Computed values

- reaction [MoO4]²⁻ + C3H4O4 ⇌ [MoO3(C3H2O4)(H2O)]²⁻ in aqueous solution, ligand, in any protonation state: malonate: ωB97M-V/C-PCM//B3LYP-D4 with no outer waters (remark: not checked against measurements, and ωB97M-V/SMD's mean absolute error on binding constants is 8.1 log units) log10 of the equilibrium constant at 25 °C 7.4